Relaxed structures from a DFT study of the reaction NH2* → NH2(g) (desorption of a radical) at a surface C atom on otherwise H-covered diamond(001)-2×1

They can include metastable forms and reference structures, such as a clean host or a free molecule. Learned potentials proposed many of the starting structures, and made any amorphous part.

A slab (C112H33N), relaxed in r2SCAN+rVV10 with the first 48 atoms held:
146
Lattice="10.0618 0 0 0 10.0618 0 0 0 20" pbc="T T F"
H 0 2.59 6
H 2.515 2.59 6
H 5.031 2.59 6
H 7.546 2.59 6
H 0 4.957 6
H 2.515 4.957 6
H 5.031 4.957 6
H 7.546 4.957 6
H 0 7.62 6
H 2.515 7.62 6
H 5.031 7.62 6
H 7.546 7.62 6
H 0 9.988 6
H 2.515 9.988 6
H 5.031 9.988 6
H 7.546 9.988 6
C 0 2.973 7.01
C 2.515 2.973 7.01
C 5.031 2.973 7.01
C 7.546 2.973 7.01
C 0 4.573 7.01
C 2.515 4.573 7.01
C 5.031 4.573 7.01
C 7.546 4.573 7.01
C 0 8.004 7.01
C 2.515 8.004 7.01
C 5.031 8.004 7.01
C 7.546 8.004 7.01
C 0 9.604 7.01
C 2.515 9.604 7.01
C 5.031 9.604 7.01
C 7.546 9.604 7.01
C 1.258 0 7.785
C 3.773 0 7.785
C 6.289 0 7.785
C 8.804 0 7.785
C 1.258 2.515 7.785
C 3.773 2.515 7.785
C 6.289 2.515 7.785
C 8.804 2.515 7.785
C 1.258 5.031 7.785
C 3.773 5.031 7.785
C 6.289 5.031 7.785
C 8.804 5.031 7.785
C 1.258 7.546 7.785
C 3.773 7.546 7.785
C 6.289 7.546 7.785
C 8.804 7.546 7.785
C 1.265 1.258 8.623
C 3.765 1.258 8.623
C 6.296 1.258 8.622
C 8.797 1.257 8.621
C 1.265 6.288 8.623
C 3.765 6.288 8.623
C 6.296 6.288 8.622
C 8.797 6.289 8.621
C 1.267 3.773 8.783
C 3.763 3.773 8.784
C 6.298 3.773 8.783
C 8.795 3.773 8.781
C 1.267 8.804 8.782
C 3.764 8.804 8.781
C 6.299 8.804 8.781
C 8.795 8.804 8.782
C 0 1.258 9.497
C 5.03 1.259 9.499
C 0 6.289 9.497
C 5.03 6.287 9.499
C 2.516 1.259 9.6
C 7.547 1.257 9.596
C 0 3.773 9.586
C 5.03 3.773 9.589
C 2.516 6.288 9.6
C 7.547 6.289 9.596
C 0.001 8.804 9.586
C 5.032 8.804 9.583
C 2.515 3.773 9.69
C 7.547 3.773 9.685
C 2.515 8.804 9.686
C 7.547 8.804 9.685
C 0.001 0.015 10.392
C 5.033 0.014 10.39
C -0.001 2.5 10.391
C 5.03 2.503 10.398
C -0.001 5.046 10.391
C 5.03 5.044 10.398
C 0.001 7.531 10.392
C 5.033 7.532 10.39
C 2.516 0.013 10.571
C 7.548 0.012 10.57
C 2.513 2.505 10.579
C 7.548 2.5 10.568
C 2.513 5.041 10.578
C 7.548 5.046 10.568
C 2.516 7.534 10.571
C 7.548 7.534 10.57
C 1.169 0.015 11.384
C 3.864 0.012 11.376
C 6.202 0.014 11.38
C 8.893 0.014 11.382
C 1.164 2.503 11.385
C 3.862 2.502 11.394
C 6.206 2.501 11.38
C 8.891 2.5 11.379
C 1.164 5.043 11.385
C 3.862 5.045 11.392
C 6.206 5.046 11.38
C 8.891 5.046 11.379
C 1.169 7.531 11.384
C 3.864 7.534 11.376
C 6.202 7.533 11.38
C 8.893 7.532 11.382
C 4.223 1.25 12.204
C 0.81 1.259 12.207
C 5.846 1.256 12.205
C 9.249 1.258 12.205
C 0.799 3.773 12.183
C 4.226 3.774 12.211
C 5.862 3.773 12.17
C 9.243 3.773 12.174
C 0.811 6.287 12.207
C 4.222 6.296 12.204
C 5.846 6.29 12.205
C 9.249 6.288 12.205
C 0.813 8.804 12.179
C 4.219 8.804 12.174
C 5.845 8.804 12.177
C 9.249 8.804 12.179
H 3.78 1.208 13.203
H 1.244 1.264 13.213
H 6.283 1.254 13.21
H 8.813 1.259 13.21
H 1.234 3.774 13.18
H 6.278 3.773 13.184
H 8.815 3.773 13.182
H 1.245 6.282 13.212
H 3.778 6.334 13.203
H 6.283 6.292 13.21
H 8.813 6.287 13.21
H 1.236 8.804 13.189
H 3.792 8.804 13.183
H 6.269 8.804 13.186
H 8.825 8.804 13.188
N 3.638 3.777 13.541
H 3.93 2.948 14.046
H 3.993 4.564 14.071
